DFT results

Crystal	Symmetry	System	Functional	Remark	Result
aqueous reaction HF + [Si(OH)3(OIn(OH)3)]⁻ → Si(OH)4 + [InF(OH)3]⁻	-	undissociated molecules at 1 mol/L in pure water, no explicit solvent	LC-ωPBE-D3(BJ)/SMD//B3LYP-D4	checked against only a few measurements; the continuum hydrates HF too weakly; continuum solvation is poor at so high a charge	ΔG_rxn at 25 °C -30.5 kJ/mol
antiparallel SnS2 bilayer undergoing an interlayer translation from the AbC AcB to the AbC BaC registry	-	at +4% biaxial strain, sites lettered from the bottom, anions in capitals	optB86b-vdW	not checked against measurements	in-plane lattice parameter a constrained to the monolayer value with the stated strain applied 3.816 Å; Δ(V_vac,top − V_vac,bottom) -68.0 mV; 2D ferroelectric polarization (half the magnitude of the out-of-plane dipole change per area on switching) 0.301 pC/m; 2D elastic tensor component C11 of one layer 51.7 N/m; 2D elastic tensor component C12 of one layer 10.5 N/m
Ru(0001) with 1.0 Br per nm² on its terrace	-	etch step *Ru + *Br → RuBr(g) (the Ru is an adatom, and takes Br from the terrace), 1.01 nm² cell	r²SCAN+rVV10	a structure isn't fully relaxed	ruthenium-bromine distance in the transition-state geometry, for the bond that forms 2.76 Å; Ru–Br separation at the saddle point (shortest of 3 bonds broken in the reaction) 2.57 Å; length of the longest of 3 scissile Ru-Br bonds in the transition-state geometry 3.78 Å; lower bound on the magnitude of the transition-state imaginary frequency 42 cm⁻¹
fifth intermediate in the aqueous cleavage of the Si-N bond of Si(CH3)(NH2)2-NHSiH3 (a cluster model of SiCN) by HF	-	3 further explicit waters, etchant at 1 mol/L, associative path; at this point: adduct	ωB97M-V/SMD//B3LYP-D4	-	bond order (Wiberg) of the Si–N linkage to the departing fragment 0.45; IAO charge on the central Si atom 1.70 e; net atomic charge of the leaving N from IAO population analysis -0.95 e
thermal ALD of Mo on Mo(110) using CpMo(CO)2(η3-C3H5) followed by CH3CH2OH	-	doses: 10 Pa for 2 s then 100 Pa for 10 s, with 5 s purges	a mean-field microkinetic model on optB88-vdW//rev-vdW-DF2 (worse than guessing on published processes)	this model missed its lab check; the precursor already loosens a ligand as it lands; the model has no sink for the precursor's carbon, so any that stays limits growth; no growth of Mo, with solid C favoured; that may be false, as this functional puts deposition too far uphill	net Mo deposition per ALD cycle at 100 °C 0.00 atoms/nm²; net Mo deposition per ALD cycle at 200 °C 0.00 atoms/nm²; net Mo deposition per ALD cycle at 300 °C 0.00 atoms/nm²; net Mo deposition per ALD cycle at 400 °C 0.00 atoms/nm²
InGaZnO4 in the amorphous state	-	Ga atom (neighbours O at 1.81, 1.83 and 1.86 Å; H at 1.63 Å; nearest metal Zn at 2.69 Å; 1.63 Å from the defect) at an O vacancy holding one H (charge +1; as H on metal; the missing O was bonded to 1 In, 1 Ga and 1 Zn; nearest metals Zn at 2.0 Å, Ga at 2.0 Å, In at 2.5 Å, Ga at 2.7 Å and Ga at 3.1 Å)	r2SCAN	not checked against measurements; a learned potential made the glass; without the cell's charged background, about 0.2 eV higher per unit of positive charge; with the core hole its sign may differ	initial-state Ga 1s binding energy relative to the average for gallium in the defect-free film 0.23 eV; Ga 1s binding energy shift in the initial-state approximation, relative to the same atom without the defect 0.41 eV
HCl on an otherwise clean Cu(110) surface	-	coverage 0.93 per nm², intact	rev-vdW-DF2	at best metastable, as a reacted form is lower in r2SCAN+rVV10	shortest Cl_ads–Cu_surf bond distance 2.53 Å
TaCl5/NH-terminated TiN(111), NH filling the next N layer	-	coverage 1.08 per nm², intact	r²SCAN+rVV10	an idealized termination	surface distortion energy 0.04 eV; distortion energy of the adsorbate, E_dist,ads 0.15 eV; interaction energy of the deformed adsorbate and surface -1.23 eV; change in nonlocal dispersion energy on adsorption -0.47 eV; ΔE_ZPE on adsorption 0.00 eV; ω_max of the adsorbate (harmonic) 424 cm⁻¹
reaction Ru(Me-amd)2* → Ru(Me-amd)* + Me-amd* on Ru/Si-terminated CsCl-type RuSi(110)	-	Me-amd: N,N'-dimethylacetamidinate	r²SCAN+rVV10//rev-vdW-DF2	the same calculation in rev-vdW-DF2 missed its lab check; the barrier may be far too high, as the path may not begin at the reactant's lowest pose	barrier height from the adsorbed reactant to the transition state 1.16 eV
SiO2 in the amorphous state	-	one Xe atom	r²SCAN+rVV10	not checked against measurements; a learned potential made the glass	median activation energy of permeability for 5 model cells (peak of the lowest-barrier path across the glass, gas-phase reference) 2.44 eV; zero-point-corrected permeation barrier (maximum along the most favorable pathway through the glass, referenced to the isolated gas-phase species, median of 5 simulation cells) 2.46 eV; migration barrier from the lowest-energy site to the highest saddle point on the most favorable path through the glass, median across 5 simulation cells 2.74 eV; E_top − E_site for diffusion, ZPE included (highest point of the easiest path through the glass above the lowest-energy site, 5-cell median) 2.75 eV
intermediate in the aqueous cleavage of the Ge-O bond of GeH2(SiH3)-OH (a cluster model of SiGe) by OH⁻	-	3 further explicit waters, etchant at 1 mol/L, associative path; at this point: adduct	B3LYP-D4/C-PCM	-	Ge–O(leaving group) distance 2.062 Å
amorphous indium gallium zinc oxide with an atomic ratio of In:Ga:Zn = 4:1:1	-	In atom (bonded to 6 O; 3.02 Å from the defect) at interstitial H (charge -1; as H on metal; nearest metals Zn at 1.7 Å, In at 2.3 Å, In at 2.4 Å, In at 2.5 Å and In at 3.0 Å)	LAK on r²SCAN geometries	such values missed their lab check, which had only other elements; a learned potential made the glass; usually not the lowest form at this charge; includes a lasting rearrangement of the glass; the sign means little, as η is near 1	quadrupole coupling constant C_Q of ¹¹⁵In -115 MHz
gaseous V(SiH3)3⁺	-	quartet, rearranged, cation of: tris(silyl)vanadium	ωB97X-D3(BJ)	-	Hirshfeld charge q(V) 0.52 e; Hirshfeld spin population on the V atom 2.83
the gas-phase reaction SeH(NiPr2) → SeH2 + iPrN=CMe2	-	-	PBE0-D3(BJ)	not checked against measurements	ΔrH(298 K) -3.8 kJ/mol; reaction entropy at a temperature of 298 K and a pressure of 1 bar 177 J/(mol K)
S-doped SnO2 (P42/mnm, 3.12% of O sites substituted, 1.7×10²¹ cm⁻³)	-	periodic array of neutral dopants, at the undoped r2SCAN lattice, site symmetry m, no spin-orbit coupling	r2SCAN	not checked against measurements; another form is close in energy, and other methods may prefer it	E_C(doped) − E_C(undoped) with the host cores aligned 0.167 eV; conduction-band-edge spectral weight after doping 96 %; atom-projected weight of S at the conduction band edge E_C 2.6 %
gas-phase proton-transfer reaction SiH2Cl2 + HCOOH → SiH2ClOCHO + HCl	-	-	transition-state theory with Eckart tunneling on CCSD(T)//ωB97X-D3(BJ)	the same calculation in ωB97M-V missed its lab check on rates	common logarithm of the high-pressure limiting rate coefficient in cm³ molecule⁻¹ s⁻¹ at 100 °C -25.0; common logarithm of the high-pressure limiting rate coefficient in cm³ molecule⁻¹ s⁻¹ at 200 °C -22.8; common logarithm of the high-pressure limiting rate coefficient in cm³ molecule⁻¹ s⁻¹ at 300 °C -21.3; common logarithm of the high-pressure limiting rate coefficient in cm³ molecule⁻¹ s⁻¹ at 400 °C -20.3
gaseous AlBr2(SMe2)	-	name: dibromo(dimethyl sulfide)aluminium	ωB97M-V//ωB97X-D3(BJ)	not checked against measurements	adiabatic ionization energy (AIE) 5.87 eV
amorphous indium gallium zinc oxide with an atomic ratio of In:Ga:Zn = 4:2:3	-	In atom (bonded to 5 O; 3.72 Å from the defect) at an O vacancy holding one H (charge -1; as H on metal; the missing O was bonded to 3 In; nearest metals In at 1.4 Å, In at 2.1 Å, In at 2.3 Å, Zn at 2.9 Å and Zn at 3.3 Å)	HSE06 on r²SCAN geometries	such values missed their lab check, which had only other elements; a learned potential made the glass; it may ionize in a larger cell; metals trap two of the electrons, and in HSE06 such forms are almost never as stable as charge +1	quadrupole coupling constant C_Q of ¹¹⁵In 159 MHz
amorphous indium gallium oxide with an atomic In:Ga ratio of 1:5	-	O atom (neighbours Ga at 1.85 Å (which has 2 O), Ga at 1.88 Å (5 O), Ga at 1.93 Å (5 O); 3.0 Å from the defect) at an O vacancy holding one H (charge 0; as H on metal; the missing O was bonded to 3 Ga; nearest metals Ga at 1.8 Å, Ga at 2.1 Å, Ga at 2.3 Å, Ga at 3.2 Å and Ga at 3.3 Å)	LAK on r²SCAN geometries	a learned potential made the glass; it may ionize in a larger cell; this form is never the stable one in HSE06	s-projected atomic spin population (PAW sphere) 0.008 electrons; p spin population ρ_p inside the atom's PAW sphere 0.056 electrons
Cu2O(100) with 5.6 bridging OH per nm² (a model of copper's native oxide)	-	HfCl4 adsorbed on a full inhibitor layer of ethanol (bound by EtOH + OH* → C2H5O* + H2O; 5.6 per nm²), 1.43 nm² cell, gas at 10 Pa	transition-state theory on r²SCAN+rVV10	not checked against measurements; with estimated vibrations	log10 θ_mol,eq (fractional, non-reactive) at 250 °C -10.0
NiF2 adsorbed on the Ni/Si-terminated NiSi(111) surface	-	-	rev-vdW-DF2	some starts fell apart, so it may be short-lived	zero-point energy change on adsorption (ΔZPE) 0.03 eV; q_Bader(ads) -1.75 e; ΔΦ upon adsorption (1 adsorbate per 1.16 nm²) 0.15 eV; ω_max of the adsorbate (harmonic) 527 cm⁻¹
NiAl	Pm-3m, no. 221	1/2[1-11](110) slip, under 3% compressive strain along the plane's normal, counting the work against that constant stress	r2SCAN	-	Burgers vector magnitude of the slip 2.480 Å
w-AlN	-	K_Al	r2SCAN	-	number of unpaired electrons per defect of charge -1 1; number of unpaired electrons per defect of charge -2 0.0
F-terminated amorphous HfO2 (6.7 F nm⁻²)	-	Mo atom (in ClMoO2; bonded to 2 O and Cl, and to O of the surface) of reacted MoO2Cl2 (split into ClMoO2 (on Hf and O) and Cl (on Hf)), coverage 0.84 per nm²	r²SCAN ΔSCF on r²SCAN+rVV10 geometries	its lab check passed, but had no case like this; one small patch, and a learned potential made the glass; the surface is metastable, as it has a lower form; its calibration, in a metal, may not carry over; other products may be lower; less sure, as electrons probably drifted into a level that the hole pulls down; functionals disagree widely; less sure for a transition metal in a compound	Mo 3d5/2 XPS binding energy referred to the vacuum level of the surface before adsorption and calibrated to a single measured peak 238.49 eV